Computed values

amorphous Ta₂O₅ surface bearing 4.7 OH groups per nm², HfCl4 adsorbed on a full inhibitor layer of acetic acid (bound by AcOH + OH* → C2H3O2* + H2O; 3.9 per nm²), 1.27 nm² surface unit cell by transition-state theory on HSE06-D3(BJ)//r2SCAN+rVV10 (remark: not checked against measurements; one patch of a glass that a learned potential made; the slab has a lower form; with estimated vibrations) -> Arrhenius activation energy of molecular desorption (250 °C) 1.98 eV, log10 of the rate constant of molecular desorption in s⁻¹ (150 °C) -6.5, log10 of the rate constant of molecular desorption in s⁻¹ (250 °C) -2.0, log10 of the rate constant of molecular desorption in s⁻¹ (350 °C) 1.1
NaCl-type GaN with Gd substituting 8.33% of the cations, cell and ions relaxed to zero stress, single Ga₄₄Gd₄N₄₈ SQS cell by HSE06 on r2SCAN+rVV10 geometries (remark: this method missed its lab check; 4f levels left out) -> theoretical band gap (counting any defect levels) 1.81 eV
L21 ScNi₂Ga, r²SCAN geometry by r2SCAN + Boltzmann transport with a constant mean free path (remark: not checked against measurements) -> transverse orbital magnetoresistance Δρ/ρ (averaged over three axes, with field times mean free path at 100 T nm) 0.80 %, transverse orbital magnetoresistance Δρ/ρ (averaged over three axes, with field times mean free path at 1000 T nm) 25 %, longitudinal orbital magnetoresistance Δρ/ρ (averaged over three axes, with field times mean free path at 100 T nm) 0.26 %, longitudinal orbital magnetoresistance Δρ/ρ (averaged over three axes, with field times mean free path at 1000 T nm) 7.0 %
the gas-phase reaction GaH3 + NH3 → GaH2(NH2) + H2 by PBE0-D3(BJ) (remark: not checked against measurements; the barrier from the reactants' complex may be much higher) -> activation enthalpy at 298 K (one step, from separated reactants) 51.6 kJ/mol, activation entropy at 298 K and 1 bar (one step, from separated reactants) -133 J/(mol K)
SiHCl₃* ⟶ SiCl₃* + H* at the Si-terminated (011) facet of PtSi (lattice constants b < a < c) by rev-vdW-DF2 -> Si-H distance in the transition state (breaking bond) 1.63 Å, magnitude of the transition state's imaginary frequency (rigid slab) 100 cm-1, net Bader charge on the adsorbate in the transition state -0.28 e, zero-point correction to the forward barrier -0.09 eV
gaseous Zr(NMe2)2 by ωB97M-V//PBE0-D3(BJ) (remark: spin-contaminated; a ground state's spin is unsure) -> ground-state spin multiplicity 1
beta-trisilicon tetranitride, As dopant on a Si site, in the q = +1 charge state by r2SCAN meta-GGA (remark: such values missed their lab check) -> initial-state N 1s binding-energy shift from the perfect crystal (one atom 1.8 Å from the defect's centre, the lower in value of 2 sorts there) 1.49 eV, initial-state N 1s binding-energy shift from the perfect crystal (mean over 3 atoms 1.8 Å from the defect's centre, the higher in value of 2 sorts there) 1.57 eV, initial-state N 1s binding-energy shift from the perfect crystal (one atom 3.1 Å from the defect's centre) 0.61 eV, initial-state N 1s binding-energy shift from the perfect crystal (one atom 3.3 Å from the defect's centre) 0.59 eV, initial-state N 1s binding-energy shift from the perfect crystal (one atom 3.4 Å from the defect's centre) 0.54 eV
atomic carbon overlayer on the iridium (211) surface, 1.09 nm² surface supercell by r2SCAN+rVV10//rev-vdW-DF2 (remark: lies above a mixture of thinner and denser layers in rev-vdW-DF2) -> mean formation energy per adsorbate (6.4 per nm², against CH4(g) and H2(g)) 1.77 eV
Si dangling bond (backed by three Si) with added OH near the interface of nitrided SiO2 on Si(001), distance from interface 1 into the Si: 1.4 Å by HISS (remark: one site in one model; the site was built around H, so may be tight; a lower structure may be missing; not checked against measurements) -> binding energy (positive if bound) relative to a free OH radical (charge 0 before and after) 4.72 eV, binding energy (positive if bound) relative to a free OH radical (Fermi level at the VBM of Si) 4.69 eV, binding energy (positive if bound) relative to a free OH radical (Fermi level at mid-gap of Si) 4.72 eV, binding energy (positive if bound) relative to a free OH radical (Fermi level at the CBM of Si) 4.47 eV
amorphous InGaZnO4, H atom (of a hydroxyl; nearest O at 0.983 and 1.71 Å; its O has Ga at 1.92 Å (which has 5 O), Zn at 1.98 Å (5 O)) at interstitial H (charge -1; as a hydroxyl; nearest metals Ga at 2.4 Å, Ga at 2.4 Å, Zn at 2.6 Å, Zn at 3.1 Å and Zn at 3.1 Å) by LAK on r2SCAN geometries (remark: such values missed their lab check, which had only other elements; a learned potential made the glass; metals trap two of the electrons, and in HSE06 such forms are almost never as stable as charge +1; includes a lasting rearrangement of the glass) -> quadrupole coupling C_Q of ²H 0.227 MHz, field-gradient asymmetry η 0.08
W_Si in free-standing monolayer WSi₂N₄ by r2SCAN+rVV10 -> most stable charge with Fermi level in mid gap 0.00 e
gaseous GaCl3(OMe2)⁺, doublet, cation of: trichloro(dimethyl ether)gallium by ωB97X-D3(BJ) -> highest Hirshfeld spin population on one Cl atom 0.50, Hirshfeld spin population on the dimethyl ether ligand 0.00
V_O defect in the interface region of Al₂O₃ on GaN(0001), 2.7 Å into the amorphous Al2O3 from interface 1, the Ga face, (0001), of GaN against Al2O3, total charge +1, reaction: H in the O vacancy → the vacancy + H on a nearby anion by r2SCAN meta-GGA (remark: one path at one site in one model; not checked against measurements) -> forward barrier 2.15 eV, reverse barrier 0.48 eV, reaction energy (final less initial state) 1.67 eV
dissociative ionization of gas-phase ClNO by electron impact to give NCl⁺ + O + 2e⁻ by ωB97M-V//ωB97X-D3(BJ) (remark: not checked against measurements) -> thermochemical threshold energy at 0 K 16.08 eV
isolated F⁰–Cd⁰ atom pair, lowest-energy electronic solution found, classical scattering integral over the repulsive part of the pair potential, energy as ECM by scalar-relativistic PBE0 (remark: not checked against measurements) -> momentum-transfer cross section (at 100 eV) 3.11 Å², momentum-transfer cross section (at 300 eV) 1.83 Å², momentum-transfer cross section (at 1000 eV) 0.916 Å², momentum-transfer cross section (at 3000 eV) 0.425 Å²
gas-phase dissociative ionization e⁻ + Mo(NtBu)2(NMe2) → Mo(NtBu)(NMe2) + NtBu⁺ (rearranged) + 2 e⁻ by PBE0-D3(BJ)//ωB97X-D3(BJ) (remark: not checked against measurements) -> thermochemical threshold energy at 0 K 10.55 eV
180° DW on (110) in tetragonal KNbO₃, equibiaxial strain of -2% transverse to the polar axis by r2SCAN+rVV10 (remark: this method missed its lab check) -> wall width 2ξ of a tanh profile 2.9 Å
amorphous Si₂₈B₆P₄O₇₅ (BPSG, 3 B : 2 P : 14 Si), one CH4 molecule, min.-energy site, 1 cell, d(center–nearest atom) = 3.03 Å in pristine glass, min. contact d(H···O) = 2.47 Å by PBE0-D3(BJ) on r2SCAN+rVV10 geometries (remark: not checked against measurements; the glass is a bond-switching model) -> solution energy (from the free gas, negative if bound) -0.29 eV
gaseous RuH, name: ruthenium monohydride by ωB97M-V//ωB97X-D3(BJ) (remark: not checked against measurements; spin-contaminated) -> vertical electron affinity 0.65 eV, adiabatic electron affinity 0.66 eV, anion vertical detachment energy 0.65 eV
As dopant on the N sublattice at the (112̄0)-plane 180° domain wall in wurtzite AlN, armchair inversion domain boundary, supercell charge 0, wall cross-section 107 Å² per defect, wall advancing without bending by LDA on r2SCAN+rVV10 geometries (remark: not checked against measurements) -> barrier for the wall to step through the defect (easier direction) 1.688 eV, barrier for the wall to step through the defect (harder direction) 1.688 eV, highest overall climb for the wall to pass the defect (easier direction) 2.119 eV, highest overall climb for the wall to pass the defect (harder direction) 2.119 eV, barrier for the same area of wall without the defect 1.946 eV
isolated Ti⁰–Zn⁰ atom pair, most stable electronic state found within the spin-unrestricted approach by scalar-relativistic MP2 (remark: unlike r2SCAN's) -> net number of unpaired spins (1.4 Å apart) 0.00, net number of unpaired spins (1.5 Å apart) 0.00
the gas-phase dissociative ionization e⁻ + SiCpCl2 → SiCl2 + Cp⁺ + 2 e⁻ by ωB97M-V//ωB97X-D3(BJ) (remark: not checked against measurements) -> thermochemical threshold energy at 0 K 9.42 eV
hydroxylated α-Al₂O₃(0001) slab bearing 15.3 bridging OH per square nanometer of surface, band of the O-H stretch of OH bonded to two Al (the higher in wavenumber of 2 such; 2 modes per cell) at the reacting site before the step O-H* + Hf(MeCp)2Me(OMe) → O-Hf(MeCp)2(OMe)* + CH4, 1.4 nm² supercell by r2SCAN+rVV10 (remark: such values missed their lab check in r2SCAN+rVV10) -> harmonic wavenumber (intensity-weighted mean) 3865 cm-1, anharmonic wavenumber (Morse estimate) 3678 cm-1, harmonic wavenumber with D in place of H 2813 cm-1
methylated amorphous SiO2 (a model of SiOCH), with 2.8 Si-CH3 and 1.4 OH per nm², reaction [CH3O3S]* + Ru(EtCp)2 → EtCp* + [CH3O3S]Ru(EtCp) (Ru(EtCp)2 = bis(ethylcyclopentadienyl)ruthenium) at a full inhibitor layer of methanesulfonic acid (bound by MeSO3H + OH* → CH3SO3* + H2O; 0.7 per nm²), 1.45 nm² cell by HSE06-D3(BJ)//r2SCAN+rVV10 (remark: not checked against measurements; a higher saddle may lie on the way; from a constrained structure, not a true saddle; one patch of a glass that a learned potential made; the slab may have a lower form) -> transition-state energy (relative to the separated reactants) 3.54 eV, activation barrier (from the adsorbed state) 4.31 eV
Σ13 (510)[001] symmetric tilt grain boundary in CsCl-type NiAl by r2SCAN + Landauer transport (remark: this method missed its lab check on pure metals' clean boundaries) -> specific resistance 0.476 fΩ m², mean electron reflection probability 32.0 %, Landauer conductance per area 0.6722 ×10¹⁵ S/m²
cubic boron monoarsenide [F4̄3m], Zn dopant on a B site, 1×10²⁰ cm⁻³ of defects in the -1 charge state, neglecting phonon-carrier scattering by r2SCAN + T-matrix and Boltzmann transport (remark: this method missed its lab check on dopants that give free carriers) -> reduction of the lattice thermal conductivity at 300 K 89 %, added thermal resistivity at 300 K 5.6 m K/kW
an antiparallel bilayer of CdI2-type PbCl2 on InSe in AbbA AcB stacking, sites lettered from the bottom, anions in capitals, strained to a common lattice by rev-vdW-DF2 (remark: not checked against measurements; sensitive to the choice of valence shells) -> energy relative to AbbA BaC stacking 74.11 meV per unit cell, interlayer spacing between the facing atomic planes 3.699 Å
non-crystalline In-Ga oxide of metal composition In:Ga = 2:1, O atom (bonded to 2 In and 2 Ga; 2.44 Å from the defect) at interstitial H (charge +1; as a hydroxyl; nearest metals Ga at 2.4 Å, In at 2.4 Å, Ga at 2.6 Å, Ga at 2.6 Å and In at 2.8 Å) by HSE06 on r2SCAN geometries (remark: such values missed their lab check; a learned potential made the glass; includes a lasting rearrangement of the glass; the sign means little, as η is near 1) -> quadrupole coupling C_Q of ¹⁷O 1.73 MHz
the reaction cyclo[C(CH3)(O)CHCHCHCH]* → CH3C(O)CHCHCHCH* on Ru(0001) by harmonic transition-state theory on r2SCAN+rVV10//rev-vdW-DF2 (remark: the same calculation in rev-vdW-DF2 missed its lab check on barriers) -> log10 of the forward rate constant in s⁻¹ (200 °C) 7.1, log10 of the forward rate constant in s⁻¹ (300 °C) 8.1, log10 of the forward rate constant in s⁻¹ (400 °C) 8.8, log10 of the backward rate constant in s⁻¹ (300 °C) 0.7
wurtzite AlN with Hf on 2.08% of the cation sites and C on 2.08% of the anion sites, stress-free, one quasi-random Al47HfCN47 cell by DFT-LDA (remark: the same calculation in r2SCAN+rVV10 missed its lab check) -> optical permittivity perpendicular to c 4.58, optical permittivity along c 4.85
reaction TaH3Cp2* + H* → TaH3(Cp)* + CpH* on Si-terminated TaSi2(10-12) by optB88-vdW//rev-vdW-DF2 (remark: the same calculation in rev-vdW-DF2 missed its lab check; a lower path, on which other bonds change too, may exist; only an estimate, as no saddle converged; further bonds break past the saddle) -> activation barrier from the separately adsorbed reactants 1.65 eV
(110) superlattice composed of the perovskites SrTiO₃ and BaTiO₃, 2 and 2 cation planes in turn, stress-free, space group Pc, pseudocubic axes a ≤ b by DFT-LDA (remark: not checked against measurements; the cell is polar, so this may be a frozen ferroelectric's response; omits the quantum motion that keeps real SrTiO3 non-polar) -> ionic polarization from formal charges 13.2 μC/cm²